First-principles data

Task: estimate the r2SCAN+rVV10 result for MgZnO2 (R3m) (+2% biaxial strain in the (10-10) plane).
Answer: calculated band gap E$_{g}$ 1.93 eV
When Mg0.5Zn0.5O (alloy) is measured, the band gap is 4.5 eV (film, metastable solid solution).

Task: estimate the PBE result for Hf$_{5}$CN$_{4}$ (No. 166) (ε$_{biax}$ = -1.6% in the (0001) plane).
Answer: calculated band gap E$_{g}$ 0.00 eV

Task: estimate the PBE result for WHfCAl (No. 160).
Answer: calculated band gap E$_{g}$ 0.00 eV

Q: What does PBE give for Bi$_{2}$O$_{2}$Se (No. 139)?
A: The calculated band gap E$_{g}$ is 0.53 eV.

Task: estimate the HSE06@PBE result for In$_{3}$AlGaAs$_{5}$ (No. 8) (under uniaxial strain of +1% in the [010] direction, other dimensions fixed).
Answer: calculated band gap E$_{g}$ 0.77 eV

Q: What does SCAN give for Sb$_{2}$GaP$_{3}$ (No. 156)?
A: The calculated band gap E$_{g}$ is 0.24 eV.

Task: estimate the PBE result for FeIrMn$_{2}$ (No. 225) (+1% uniaxial strain parallel to [001]).
Answer: calculated band gap E$_{g}$ 0.00 eV

Task: estimate the HSE06 result for Cu$_{4}$SnBi$_{10}$ (No. 160) (lattice fixed to that of Cu$_{4}$SnSb$_{10}$).
Answer: calculated band gap E$_{g}$ 0.00 eV

Task: estimate the PBE result for Mn3Ni3Sn2 (Pm) (-2.4% uniaxial strain along [100]).
Answer: calculated band gap E$_{g}$ 0.00 eV

Task: estimate the PBEsol result for HfSi$_{3}$O$_{8}$ (No. 42) (under an applied pressure of 3 GPa).
Answer: calculated band gap E$_{g}$ 4.98 eV

Task: estimate the MS2 result for InVO$_{4}$ (No. 88).
Answer: calculated band gap E$_{g}$ 1.98 eV

Q: What does HSE06 give for Al$_{4}$Se$_{3}$S (No. 156) (-0.5% uniaxial strain parallel to [11$\bar{2}$0])?
A: The calculated band gap E$_{g}$ is 1.78 eV.

Task: estimate the PBEsol result for SrMg$_{2}$Bi$_{2}$ (No. 164).
Answer: calculated band gap E$_{g}$ 0.51 eV

Task: estimate the WC result for Zn$_{2}$SSe (No. 115) (ε$_{biax}$ = -1% in the (001) plane).
Answer: calculated band gap E$_{g}$ 1.34 eV

Task: estimate the HSE06 result for GeSi$_{3}$ (No. 156).
Answer: calculated band gap E$_{g}$ 0.99 eV

Q: What does PBE give for SrPbLa4O8 (Amm2)?
A: The calculated band gap E$_{g}$ is 3.01 eV.

Q: What does r2SCAN give for Si$_{11}$C (No. 8) (+1.5% [010]/[001] shear strain)?
A: The calculated band gap E$_{g}$ is 0.00 eV.

Q: What does r2SCAN give for KLaSn$_{2}$O$_{6}$ (No. 38)?
A: The calculated band gap E$_{g}$ is 1.73 eV.

Q: What does PBEsol give for Fe$_{2}$NiB$_{3}$ (No. 63) (ε$_{biax}$ = -4.5% in the (001) plane)?
A: The calculated band gap E$_{g}$ is 0.00 eV.

Q: What does GW (G0W0 from PBE) give for In$_{2}$GaAlO$_{6}$ (No. 187) (ε$_{biax}$ = +1% in the (0001) plane)?
A: The calculated band gap E$_{g}$ is 2.94 eV.

Task: estimate the GW (G0W0 from PBE) result for CuAu-ordered InGaP$_{2}$ (No. 115).
Answer: calculated band gap E$_{g}$ 1.31 eV
In the lab, InGaP2 (phase not stated) shows a band gap of 1.8 eV.

Task: estimate the HSE03 result for Li$_{5}$Cl$_{4}$Br (No. 139) (under an applied pressure of 8 GPa).
Answer: calculated band gap E$_{g}$ 7.26 eV

Q: What does LDA (VWN) give for Ga$_{3}$NP$_{2}$ (No. 156)?
A: The calculated band gap E$_{g}$ is 0.00 eV.

Q: What does PBEsol give for K3Cl2Br (I4/mmm) (+3% uniaxial strain along [110])?
A: The calculated band gap E$_{g}$ is 4.60 eV.